Q: What does DFT (PBEsol) give for Ru2Rh (C2/c) (on the lattice of Ru2Ni) (remark: doubtful)?
A: The Drude plasma energy (mean over directions) is 6.826 eV.

Q: What does DFT (PBEsol) give for Nb2W3Al (R-3m, #166) (remark: doubtful)?
A: The Drude plasma energy (mean over directions) is 4.254 eV and the Drude plasma energy (along c) is 4.120 eV.

Q: What does r2SCAN meta-GGA give for LaCuGa (C2/m, #12)?
A: The Drude plasma energy (mean over directions) is 3.336 eV and the resistivity times mean free path, ρλ (mean over directions) is 19.06 10⁻¹⁶ Ω m².

Task: estimate the DFT (PBEsol) result for In2GaTe2Se (P-3m1, #164).
Answer: Drude plasma energy (mean over directions) 6.410 eV, Drude plasma energy (in the basal plane) 6.590 eV, Drude plasma energy (along c) 6.033 eV, resistivity times mean free path, ρλ (mean over directions) 12.06 10⁻¹⁶ Ω m², resistivity times mean free path, ρλ (in the basal plane) 11.48 10⁻¹⁶ Ω m² and resistivity times mean free path, ρλ (along c) 13.40 10⁻¹⁶ Ω m²

Q: What does DFT (PBEsol) give for NiCu2Al3 (Cmmm, #65) (cell parameters taken from PtCu2Al3) (remark: doubtful)?
A: The Drude plasma energy (mean over directions) is 6.707 eV.

Task: estimate the r2SCAN meta-GGA result for Ti2VAlN2 (Imm2).
Answer: Drude plasma energy (mean over directions) 2.965 eV and resistivity times mean free path, ρλ (mean over directions) 15.66 10⁻¹⁶ Ω m²

Q: What does DFT (PBEsol) give for PtIn2 (I4/mcm, #140) (cell parameters taken from RhIn2)?
A: The Drude plasma energy (mean over directions) is 6.429 eV, the Drude plasma energy (in the basal plane) is 6.784 eV, the Drude plasma energy (along c) is 5.653 eV, the resistivity times mean free path, ρλ (mean over directions) is 10.61 10⁻¹⁶ Ω m², the resistivity times mean free path, ρλ (in the basal plane) is 10.39 10⁻¹⁶ Ω m² and the resistivity times mean free path, ρλ (along c) is 11.07 10⁻¹⁶ Ω m².

Task: estimate the DFT (PBEsol) result for HfAlSe (P4/nmm, #129).
Answer: Drude plasma energy (mean over directions) 4.282 eV, Drude plasma energy (in the basal plane) 5.113 eV, Drude plasma energy (along c) 1.647 eV, resistivity times mean free path, ρλ (mean over directions) 17.78 10⁻¹⁶ Ω m², resistivity times mean free path, ρλ (in the basal plane) 13.27 10⁻¹⁶ Ω m² and resistivity times mean free path, ρλ (along c) 55.51 10⁻¹⁶ Ω m²

Q: What does r2SCAN meta-GGA give for Sr2CaInO (P4/mmm)?
A: The Drude plasma energy (mean over directions) is 3.081 eV, the Drude plasma energy (in the basal plane) is 2.541 eV, the Drude plasma energy (along c) is 3.945 eV, the resistivity times mean free path, ρλ (mean over directions) is 27.14 10⁻¹⁶ Ω m², the resistivity times mean free path, ρλ (in the basal plane) is 41.06 10⁻¹⁶ Ω m² and the resistivity times mean free path, ρλ (along c) is 16.17 10⁻¹⁶ Ω m².

Q: What does r2SCAN meta-GGA give for BaSr2CaPd (P4/mmm, #123) (remark: doubtful)?
A: The Drude plasma energy (mean over directions) is 2.655 eV, the Drude plasma energy (in the basal plane) is 2.467 eV and the Drude plasma energy (along c) is 2.996 eV.

Q: What does r2SCAN meta-GGA give for diplatinum silicide (P4/nmm, #129)?
A: The Drude plasma energy (mean over directions) is 2.893 eV, the Drude plasma energy (in the basal plane) is 2.883 eV, the Drude plasma energy (along c) is 2.913 eV, the resistivity times mean free path, ρλ (mean over directions) is 38.77 10⁻¹⁶ Ω m², the resistivity times mean free path, ρλ (in the basal plane) is 36.52 10⁻¹⁶ Ω m² and the resistivity times mean free path, ρλ (along c) is 44.25 10⁻¹⁶ Ω m².

Task: estimate the DFT (PBEsol) result for NbMo2 (Fd-3m, #227).
Answer: Drude plasma energy (mean over directions) 3.616 eV, resistivity times mean free path, ρλ (mean over directions) 8.697 10⁻¹⁶ Ω m², Poisson's ratio (Hill average) 0.420, longitudinal speed of sound in a polycrystal 5.556 km/s, transverse speed of sound in a polycrystal 2.064 km/s and elastic Debye temperature 272.7 K